First-principles data

MS2 gives a two-dimensional structure of GeSb2Se4 (remark: doubtful) an electron affinity (EA) of 4.72 eV.
DFT (r2SCAN) gives a two-dimensional structure of GeBiSbTe4 (remark: doubtful) an electron affinity (EA) of 4.80 eV.
DFT (r2SCAN) gives a two-dimensional structure of ordered TiSe1.5S0.5 (+1.5% equibiaxial in-plane strain) an electron affinity (EA) of 5.71 eV.
DFT-PBE predicts that a two-dimensional structure of GST124 (uniaxial Δa/a0 = +2%, with a the shortest lattice vector) has an electron affinity (EA) of 4.28 eV.
DFT-PBE predicts that a two-dimensional structure of arsenic triiodide has an electron affinity (EA) of 4.05 eV.
DFT-PBE gives a two-dimensional structure of germanium selenide (uniaxial strain of +2% in the sheet plane, transverse to the shortest primitive vector, no Poisson relaxation) an electron affinity (EA) of 3.37 eV.
PW91 gives a two-dimensional structure of AlHO2 (remark: doubtful) an electron affinity (EA) of 2.27 eV.
DFT-PBE predicts that a two-dimensional structure of ScGe2SbSe5 (+3% equibiaxial in-plane strain) (remark: doubtful) has an electron affinity (EA) of 4.60 eV.
DFT (r2SCAN) predicts that a sheet of ZrSnS2Se2 (+0.5% biaxial strain in its plane) has an electron affinity (EA) of 6.20 eV.
vdW-DF-C09 predicts that a sheet of GeSSe (remark: doubtful) has an electron affinity (EA) of 5.59 eV.
revTPSS gives a two-dimensional structure of GeBi2Te4 an electron affinity (EA) of 4.18 eV.
DFT-PBE gives a two-dimensional structure of BiSbS3 an electron affinity (EA) of 5.05 eV.
DFT-PBE gives a two-dimensional structure of ordered W0.5Mo0.5S2 (in-plane uniaxial ε = +1.5%, ⊥ shortest lattice translation) an electron affinity (EA) of 4.23 eV.
PBEsol0 gives a two-dimensional structure of ordered Ga2Se0.5S2.5 an electron affinity (EA) of 3.14 eV.
AM05 predicts that a two-dimensional structure of GaSbBr6 (+3% equibiaxial in-plane strain) has an electron affinity (EA) of 4.28 eV.
DFT (r2SCAN) gives a sheet of Sb2S3 an electron affinity (EA) of 4.03 eV.
MS2 gives a two-dimensional structure of tungsten diselenide an electron affinity (EA) of 3.55 eV.
DFT-PBE gives a two-dimensional structure of ordered W0.5Mo0.5Se2 an electron affinity (EA) of 3.75 eV.
HSE06@PBE gives a two-dimensional structure of ordered Cd0.5Hg0.5Br2 (uniaxial strain of +3.2% in the sheet plane, transverse to the shortest primitive vector, no Poisson relaxation) an electron affinity (EA) of 4.70 eV.
DFT-PBE predicts that a sheet of PtSe2 (+3% biaxial strain in its plane) has an electron affinity (EA) of 4.43 eV.
HSE06@PBE predicts that a two-dimensional structure of germanium phosphide (+1.2% equibiaxial in-plane strain) has an electron affinity (EA) of 3.72 eV.
SCAN gives a sheet of W2SSe3 (+1% uniaxial strain in its plane, at right angles to a shortest lattice vector) (remark: doubtful) an electron affinity (EA) of 3.68 eV.
HSE06@PBE predicts that a two-dimensional structure of Ca2SnSe6O (remark: doubtful) has an electron affinity (EA) of 4.09 eV.
DFT-PBE gives a two-dimensional structure of ordered Hf0.5Zr0.5Se2 (in-plane uniaxial ε = -2.4%, ⊥ shortest lattice translation) an electron affinity (EA) of 5.11 eV.